ωB97M-V//ωB97X-D3(BJ) run on gas-phase dissociation Zr(vinyl)Cl3⁻ → ZrCl3 + C2H3⁻ (remark: not checked against measurements) finished: fragmentation energy at 0 K = 4.06 eV
HSE06 on r²SCAN geometries run on added aluminum atom in amorphous SiO2 with OH/Si = 1/6, EF at midgap (remark: not checked against measurements; the glass is a bond-switching model) finished: most stable charge state = 1 e
r²SCAN+rVV10 run on B-doped wurtzite Al0.75Sc0.25N with B on 8.33% of cation sites, stress-free, Al32Sc12B4N48 SQS supercell, one configuration finished: mean Born effective charge of aluminum at right angles to the c axis = 2.62 e, mean Z*zz of Al (z ∥ c) = 2.76 e, mean Born effective charge of boron at right angles to the c axis = 2.18 e, mean Z*zz of B (z ∥ c) = 2.66 e, mean Born effective charge of scandium at right angles to the c axis = 3.05 e, mean Z*zz of Sc (z ∥ c) = 3.25 e
r²SCAN+rVV10 run on amorphous HfO2 with 6.7 OH per nm², reaction HfCl4 → HfCl3* + Cl* at a full inhibitor layer of butylphosphonic acid (bound by BuPO3H2 + OH* → PC4H10O3* + H2O; 3.3 per nm²), less one molecule per cell,, 1.19 nm² cell (remark: an unconfirmed saddle; one patch of a glass that a learned potential made) finished: Bader charge of the reacting O atom at the transition state = -1.30 e, Bader charge of the reacting Cl atom at the transition state = -0.72 e
r2SCAN run on Ta at the Σ7 (0001) twist grain boundary in hcp Ru, substitutional at a Ru site 3.2 Å from the GB plane, one solute per 1.33 nm² (remark: this method missed its lab check) finished: E_seg relative to a substitutional site in bulk Ru (negative if bound) = 0.03 eV
LAK on r²SCAN geometries run on underdense amorphous InGaZnO4 of density 5.53 g/cm³, Zn atom (bonded to 4 O at 1.96 to 2.10 Å), defect-free, melt-quenched sample 2 (remark: such values missed their lab check; a learned potential made the glass) finished: C_Q (e²qQ/h) of ⁶⁷Zn = -21.4 MHz
a collision-limit estimate on CCSD(T)//PBE0-D3(BJ) run on gas-phase reaction Al(tBu)Cl2 → AlCl2 + tBu (remark: not checked against measurements) finished: upper bound on log10(k∞/s⁻¹) at 200 °C = -13.9, upper bound on log10(k∞/s⁻¹) at 300 °C = -8.1, upper bound on log10(k∞/s⁻¹) at 400 °C = -4.1
ωB97M-V//ωB97X-D3(BJ) run on formation of the NiCl(OH2)⁺/Cl⁻ ion pair in electron collisions with free NiCl2(OH2) molecules (remark: not checked against measurements) finished: thermochemical onset at 0 K = 7.81 eV
HSE06 run on HfSiO4 (I41/amd), Si vacancy (VSi), q = -2, S = 1, approximate C2 symmetry (remark: this charge is never the stable one) finished: net unpaired spin on all hafnium atoms combined = -0.02 electrons, net unpaired spin on all oxygen atoms combined = 2.00 electrons, net unpaired spin on all silicon atoms combined = 0.02 electrons
rev-vdW-DF2 run on formation of Mo(NH)(OH)* and O* from MoO(NH)(OH)* on the Mo/N-terminated β-Mo2N(001) slab (remark: this method puts whole depositions too far uphill) finished: reaction energy with each species adsorbed separately = 0.21 eV
HSE06 run on amorphous indium gallium oxide (3:1 In:Ga) with one O replaced by Cl, at EF = E_CBM, against ½Cl2 and ½O2 (remark: a learned potential made the glass; not checked against measurements; the sites that gave a value needn't be typical; some sites trap no further electrons; some of its traps are shallow in r2SCAN, and may ionise in a larger cell) finished: σ(E_f) over sites, q = -1 = 0.87 eV
RPBE//r²SCAN+rVV10 run on TiN (100) surface, bare before adsorption, with 16.8 × 10¹⁴ Br atoms/cm² adsorbed, reaction 1/2 Br2(g) → Br(surface), 0.71 nm² supercell (remark: not checked against measurements; a rebuilt layer, which a real surface needn't reach; the slab may be too thin) finished: mean ΔE_rxn from zero up to this coverage = -0.63 eV, mean differential reaction energy over the coverage step from 11.2 per nm² to this coverage = 0.20 eV
HSE06 + Boltzmann transport with a constant relaxation time run on Pd3Tl2Se2 (R-3m), structure optimized with r2SCAN (remark: the same calculation in r2SCAN missed its lab check on Hall coefficients for a constant mean free path) finished: ordinary Hall coefficient R0 at 295 K in a weak field parallel to a (negative for electron-like carriers) = -6.00 ×10⁻¹⁰ m³/C, low-field ordinary Hall coefficient RH at 295 K for B ∥ c = -6.63 ×10⁻¹⁰ m³/C, ordinary Hall coefficient R0 in the weak-field limit at 295 K, averaged over directions (negative for electron-like carriers) = -6.21 ×10⁻¹⁰ m³/C
optB88-vdW//rev-vdW-DF2 run on Si-terminated C49-TiSi2(021) slab (cell edges a < c < b) with adsorbed HCN (remark: the same calculation in rev-vdW-DF2 missed its lab check on binding energies) finished: harmonic ΔG_ads at 200 °C, 10 Pa = -0.64 eV, harmonic ΔG_ads at 300 °C, 10 Pa = -0.38 eV, harmonic ΔG_ads at 400 °C, 10 Pa = -0.12 eV
PBEsol run on rock salt GaN with Li on 8.33% of the cation sites and Nb on 8.33% of the cation sites, stress-free, one quasi-random Ga40Li4Nb4N48 cell (remark: the same calculation in r2SCAN+rVV10 missed its lab check) finished: energy difference from the wurtzite phase, E − E_wurtzite = 513.0 meV per formula unit
RPBE//r²SCAN+rVV10 run on F-terminated bixbyite In2O3(111) (3.4 F nm⁻²), reaction In* + 3 F* + 2 HNMe2(g) → In vacancy + InF(NMe2)2(g) + 2 HF(g) at a top In atom (originally bonded to 3 O and 3 F), 1.78 nm² supercell (remark: r2SCAN+rVV10 missed its lab check on which materials etch) finished: energy of the overall reaction per atom removed = 5.01 eV
DD-RSH-CAM run on rhombohedral YOF (R-3m), Ru on Y's site finished: nearest-neighbour distance dNN of Ru (neighbour: O), charge +3 = 1.72 Å, ruthenium displacement from the lattice site in the +3 charge state = 0.29 Å, nearest-neighbour distance dNN of Ru (neighbour: O), charge +2 = 1.74 Å, ruthenium displacement from the lattice site in the +2 charge state = 0.29 Å, nearest-neighbour distance dNN of Ru (neighbour: O), charge +1 = 1.87 Å, ruthenium displacement from the lattice site in the +1 charge state = 0.29 Å
r²SCAN+rVV10 run on otherwise H-covered Si(001)-2×1 with rebonded SB steps, reaction GeH4(g) → GeH3* + H* (dissociative adsorption; GeH3 goes to the Ge atom and H to the Si atom) at two neighbouring rebonded atoms at a step's foot (bare Si and bare Ge), 4.73 nm² cell (remark: this method missed its lab check on barriers) finished: Ea from the adsorbed state = 0.10 eV, transition state energy with respect to the isolated reactants = -0.26 eV, reverse activation barrier Ea(rev) = 2.14 eV
CCSD(T)//PBE0-D3(BJ) run on gas-phase reaction Ga(tBu)3 → Ga(tBu)2 + tBu (remark: not checked against measurements) finished: DH_298 (bond dissociation enthalpy) = 260.7 kJ/mol
PBEsol on r²SCAN geometries run on RuAl (Pm-3m), vacancy-assisted Zn migration, occupying the Al lattice site, associated with a missing Al atom (remark: the same calculation in r2SCAN missed its lab check; a structure wasn't relaxed in its final electronic state; an upper bound; the vacancy wasn't relaxed in its final electronic state) finished: Ea for diffusion at constant cv = 3.11 eV
r²SCAN+rVV10 run on Gd-doped wurtzite GaN with Gd on 33.3% of cation sites, film orientation (0001), -3% biaxial strain, Ga32Gd16N48 simulation cell, one quasi-random structure finished: average effective coordination number of Ga = 4.0, average first-shell bond length of Ga = 1.955 Å, average effective coordination number of Gd = 4.0, average first-shell bond length of Gd = 2.246 Å, average effective coordination number of N = 3.5, average first-shell bond length of N = 2.001 Å
LDA run on P21/c monoclinic phase of ZrO2 with Sr dopants on 3.12% of cation sites and W co-dopants on 3.12%, stress-free, Zr30SrWO64 SQS supercell, one configuration finished: mean static relative permittivity at constant strain = 20.2, lowest principal low-frequency permittivity at constant strain, electronic plus ionic = 16.4, intermediate principal static dielectric constant at constant strain = 21.2, maximum principal value of the clamped static dielectric tensor (constant strain) = 23.1
HSE06+rVV10 on r²SCAN+rVV10 geometries run on single Cs atom on S-deficient freestanding monolayer 1H-MoS2, two neighbouring S atoms removed from the top surface (remark: not checked against measurements) finished: activation energy for passing through the sheet from above, starting from the landing site = 10.91 eV, Eb(bottom→top) through the sheet, referenced to the landing site = 10.57 eV
RPBE ΔSCF on r²SCAN+rVV10 geometries run on uncovered (0001) face of cobalt, S atom (in C2H5S; bonded to C, and to 3 Co of the surface) of the adsorbed product of the step EtSH → SEt* + H* (EtSH dissociates at a bond to H), coverage 1.19 × 10¹⁴ cm⁻² (remark: its lab check passed, but had no case like this; the product may have lower forms) finished: S 2p3/2 binding energy (referenced to the Fermi level, calibrated to one measured line) = 162.21 eV
r²SCAN+rVV10 run on Ga0.75Sc0.25N with 2.08% cation-site Lu doping in the layered-hexagonal (h-BN-type) phase, layers held planar, stress-free, Ga35Sc12LuN48 SQS supercell, one configuration (remark: not checked against measurements) finished: energy difference from the wurtzite phase, E − E_wurtzite = 256.1 meV per formula unit
HSE06 (partly with r²SCAN force constants) + T-matrix and Boltzmann transport run on 3C-SiC (F-43m), Rh on C's site, charge +1, no free-carrier scattering (remark: the same calculation in r2SCAN missed its lab check on dopants that give free carriers; the defect's scattering is probably a little low; may not be converged in the phonon mesh; rough, as it's largely extrapolated to long waves; from a small supercell, whose images affect the defect strongly) finished: lattice thermal conductivity (LTC) with 1 × 10^21 defects/cm^3 at T = 300 K = 59.6 W/(m·K)
G0W0@PBEsol on r²SCAN+rVV10 geometries run on rhombohedral perovskite KNbO3 (remark: not checked against measurements; one mode may be slightly unstable) finished: calculated Eg = 3.87 eV
PBE0-D3(BJ) on r²SCAN+rVV10 geometries run on ZrO2 with an amorphous structure, reaction Zr-O + NH3 → Zr-NH2 + H-O of one molecule with one Zr-O bond, bond selected as typical, Zr–O distance 2.05 Å, first shell of 7 O for the attacked Zr and 3 Zr for the leaving O, Zr–O–Zr angles involving the bond 98°, 140° (remark: barely checked against measurements; a learned potential made the glass; other bonds change too; probably about 0.2 eV too low, to judge by coupled cluster on molecules; the search is unsure in glasses with a metal; the attacked bond doesn't fully break; includes a lasting rearrangement of the glass) finished: barrier height ΔE‡ relative to the infinitely separated molecule and glass = 2.37 eV
HSE06 run on O vacancy near the interface between amorphous Al2O3 and bixbyite In2O3(001), Al2O3 on top, interface 1, depth 0.1 Å into a-Al2O3, CN(Al) = 2, CN(In) = 2 (remark: one site in one model; this method missed its lab check) finished: isotropic HFCC (115In) of the atom with the largest spin population, charge state +1 = 4178.9 MHz
transition-state theory on ωB97M-V//r²SCAN+rVV10 run on a-Al2O3 with an OH site density of 7.2 sites/nm², reaction O-[C3H9Si]* + Mo(MeCp)(CO)2(NO) → O-Mo(CO)2(NO)* + [C3H9Si]MeCp (Mo(MeCp)(CO)2(NO) = dicarbonyl(methylcyclopentadienyl)(nitrosyl)molybdenum) at a full inhibitor layer of (dimethylamino)trimethylsilane (bound by SiMe3(NMe2) + H* → SiC3H9* + C2H7N; 2.7 per nm²), less one molecule per cell,, 10 Pa gas pressure, 1.11 nm² cell (remark: not checked against measurements; one patch of a glass that a learned potential made; the slab has a lower form; with estimated vibrations) finished: log10 of the net rate per site in s⁻¹ at 150 °C, ignoring competing reactions = -32.9, log10 of the net rate per site in s⁻¹ at 250 °C, ignoring competing reactions = -27.1, log10 of the net rate per site in s⁻¹ at 350 °C, ignoring competing reactions = -23.2
r²SCAN+rVV10 run on a 5-atom Mo cluster on monolayer 1T-SnS2, lowest form found, unreacted with the surface (remark: this method missed its lab check; a much lower form may have been missed; a larger cell may hold a lower, longer shape; rests on an intact structure that is metastable against reacting with the surface) finished: energy released per atom when isolated adatoms aggregate into the cluster (positive if exothermic) = 0.02 eV, E_detach (one atom to an isolated adatom) = -0.49 eV, E_form per atom (vs. bulk metal) = 2.19 eV, Eb/n relative to isolated gas-phase atoms (positive = bound) = 3.80 eV, fragmentation energy into adsorbed clusters of 3 and 2 atoms = 2.11 eV
ωB97M-V without VV10//ωB97X-D3(BJ) run on gaseous Ni(EtCp)(OH), name: (ethylcyclopentadienyl)(hydroxo)nickel finished: molecular dipole moment = 2.10 D